DFT results

1. CaNbO3 (space group Pnma), (100) surface, 5.6 Å film: r2SCAN work function φ 2.83 eV
2. UWC2 (010) (space group Pnma), 8.0 Å film: r2SCAN work function φ 3.33 eV